Calculated properties

| crystal | symmetry | system | theory | remark | result |
|---|---|---|---|---|---|
| MgYSc4 (110) surface | P4/mmm, #123 | 9.4 Å thick film | r2SCAN | - | mean distance to the closest neighbouring atom 3.086 Å; slab thickness d between the centres of the outermost atoms 7.237 Å; minimum interatomic distance 3.012 Å |
| AgPb2ClBr4 (100) surface | C2/m, #12 | 5.9 Å thick film | PBEsol | - | mean distance to the closest neighbouring atom 2.727 Å; slab thickness d between the centres of the outermost atoms 4.404 Å; minimum interatomic distance 2.478 Å |
| PtSeTe (11-20) surface | P3m1, #156 | 9.9 Å thick film | PBEsol | - | mean distance to the closest neighbouring atom 2.497 Å; slab thickness d between the centres of the outermost atoms 7.515 Å; minimum interatomic distance 2.430 Å |
| Sc3Se2S (001) surface | Immm, #71 | 5.7 Å thick film | r2SCAN | - | mean distance to the closest neighbouring atom 2.579 Å; slab thickness d between the centres of the outermost atoms 4.027 Å; minimum interatomic distance 2.460 Å |
| Ni2CuIn2 | P-3m1 | (10-10) surface, 3.6 Å film | r2SCAN | - | mean distance to the closest neighbouring atom 2.433 Å; slab thickness d between the centres of the outermost atoms 2.665 Å; minimum interatomic distance 2.359 Å |
| ordered Sn0.6Ge0.4Se2 | C2/m, #12 | freestanding sheet, 1 monolayer | r2SCAN+D3(BJ) | - | mean distance to the closest neighbouring atom 2.615 Å; vertical distance between the top and bottom atoms 3.258 Å; a 3.733 Å; b-axis lattice constant 32.28 Å |
| LaSc5Zn4 (110) surface | P4/mmm, #123 | 4.7 Å thick film | r2SCAN | - | mean distance to the closest neighbouring atom 2.807 Å; slab thickness d between the centres of the outermost atoms 2.460 Å; minimum interatomic distance 2.730 Å |
| Fe4Pt2Pd2Ni (100) surface | C2/m, #12 | 10.7 Å thick film | r2SCAN | - | mean distance to the closest neighbouring atom 2.538 Å; slab thickness d between the centres of the outermost atoms 9.712 Å; minimum interatomic distance 2.449 Å |
| Pt2AgCu4 (11-20) surface | R3m, #160 | 6.7 Å thick film | r2SCAN | - | mean distance to the closest neighbouring atom 2.494 Å; slab thickness d between the centres of the outermost atoms 5.817 Å; minimum interatomic distance 2.381 Å |
| cupric tungstate (001) surface | P21/c, #14 | 7.9 Å thick film | HSE06 | not the ground state | mean distance to the closest neighbouring atom 1.824 Å; slab thickness d between the centres of the outermost atoms 7.064 Å; minimum interatomic distance 1.749 Å |
| ScNi2Sb (10-10) surface | P63/mmc, #194 | 3.6 Å thick film | r2SCAN | - | mean distance to the closest neighbouring atom 2.390 Å; slab thickness d between the centres of the outermost atoms 2.204 Å; minimum interatomic distance 2.345 Å |
| SrMnSi | - | (100)-oriented film, ≈10-Å-thick layer with the outermost Sr substituted by Ca, indices in the ordered crystal's lattice basis | PBEsol | - | mean distance to the closest neighbouring atom 2.535 Å; vertical distance between the top and bottom atoms 7.808 Å; nearest-neighbour distance from a substitution site to the rest of the slab 2.937 Å |
| Mg3Y3Au2Cu (10-10) surface | P-62m, #189 | 19.6 Å thick film | r2SCAN | - | mean distance to the closest neighbouring atom 2.847 Å; slab thickness d between the centres of the outermost atoms 18.16 Å; minimum interatomic distance 2.677 Å |
| LaAg2Zn (10-10) surface | R-3m, #166 | 7.9 Å thick film | r2SCAN | - | mean distance to the closest neighbouring atom 2.804 Å; slab thickness d between the centres of the outermost atoms 6.335 Å; minimum interatomic distance 2.618 Å |
| Mg4IrPtSi2 (11-20) surface | P-6m2, #187 | 10.5 Å thick film | r2SCAN | - | mean distance to the closest neighbouring atom 2.568 Å; slab thickness d between the centres of the outermost atoms 8.903 Å; minimum interatomic distance 2.291 Å |
| Te | P212121 | (010) surface, 12.7 Å film | PBEsol | - | mean distance to the closest neighbouring atom 2.797 Å; slab thickness d between the centres of the outermost atoms 11.23 Å; minimum interatomic distance 2.750 Å |
| Hf2ZnC (001) surface | Cmcm, #63 | 6.7 Å thick film | r2SCAN | - | mean distance to the closest neighbouring atom 2.330 Å; slab thickness d between the centres of the outermost atoms 4.649 Å; minimum interatomic distance 2.230 Å |
| lakargiite (calcium zirconium trioxide) | - | (001) slab, 8.3 Å thick film | HSE06 | - | mean distance to the closest neighbouring atom 2.081 Å; slab thickness d between the centres of the outermost atoms 7.254 Å; minimum interatomic distance 1.925 Å |
| Fe4Pt5Ni (110) surface | P4/mmm, #123 | 7.6 Å thick film | PBEsol | - | mean distance to the closest neighbouring atom 2.595 Å; slab thickness d between the centres of the outermost atoms 5.664 Å; minimum interatomic distance 2.562 Å |
| HfV2P (110) surface | Cmcm, #63 | 12.6 Å thick film | r2SCAN | - | mean distance to the closest neighbouring atom 2.423 Å; slab thickness d between the centres of the outermost atoms 11.37 Å; minimum interatomic distance 2.291 Å |
| gadolinium orthovanadate (001) surface | I41/a, #88 | 8.5 Å thick film | PBEsol | - | mean distance to the closest neighbouring atom 1.815 Å; slab thickness d between the centres of the outermost atoms 7.396 Å; minimum interatomic distance 1.689 Å |
| TaWMo | - | (100)-oriented film, ~13 Å thick, outermost Mo replaced by Ti | PBEsol | - | mean distance to the closest neighbouring atom 2.681 Å; vertical distance between the top and bottom atoms 11.17 Å; nearest-neighbour distance from a substitution site to the rest of the slab 2.662 Å |
| barium metastannate (001) surface | C2/c, #15 | 11.0 Å thick film | r2SCAN | - | mean distance to the closest neighbouring atom 2.115 Å; slab thickness d between the centres of the outermost atoms 10.62 Å; minimum interatomic distance 1.959 Å |
| Rb2LiAlF6 (11-20) surface | P-3m1, #164 | 5.9 Å thick film | HSE06 | - | mean distance to the closest neighbouring atom 1.997 Å; slab thickness d between the centres of the outermost atoms 4.998 Å; minimum interatomic distance 1.814 Å |
| MgPtIn | - | (100) film, about 14 Å thick, with Al for the outermost In | PBEsol | - | mean distance to the closest neighbouring atom 2.668 Å; vertical distance between the top and bottom atoms 12.15 Å; nearest-neighbour distance from a substitution site to the rest of the slab 2.463 Å |
| V4Mo5 (100) surface | I4/mmm, #139 | 9.1 Å thick film | r2SCAN | - | mean distance to the closest neighbouring atom 2.571 Å; slab thickness d between the centres of the outermost atoms 7.673 Å; minimum interatomic distance 2.486 Å |
| CsAlTe2 (100) surface | I4/mcm, #140 | 13.4 Å thick film | HSE06 | - | mean distance to the closest neighbouring atom 2.884 Å; slab thickness d between the centres of the outermost atoms 11.97 Å; minimum interatomic distance 2.642 Å |
| rhodium bromide | C2/m, #12 | freestanding sheet, 2-layer | HSE06+D3 | - | mean distance to the closest neighbouring atom 2.475 Å; vertical distance between the top and bottom atoms 9.072 Å; average interlayer spacing 6.276 Å |
| ScRuIn (110) surface | I4mm, #107 | 4.7 Å thick film | r2SCAN | - | mean distance to the closest neighbouring atom 2.576 Å; slab thickness d between the centres of the outermost atoms 2.602 Å; minimum interatomic distance 2.474 Å |
| NbCoAl (100) surface | Pnma, #62 | 6.0 Å thick film | r2SCAN | - | mean distance to the closest neighbouring atom 2.412 Å; slab thickness d between the centres of the outermost atoms 5.569 Å; minimum interatomic distance 2.393 Å |
| PtAgBi6 (11-20) surface | R-3, #148 | 7.0 Å thick film | PBEsol | - | mean distance to the closest neighbouring atom 2.831 Å; slab thickness d between the centres of the outermost atoms 6.295 Å; minimum interatomic distance 2.739 Å |
| Ba2SmCu3O6 (101) surface | P4/mmm, #123 | 3.7 Å thick film | PBEsol | - | mean distance to the closest neighbouring atom 2.000 Å; slab thickness d between the centres of the outermost atoms 2.384 Å; minimum interatomic distance 1.738 Å |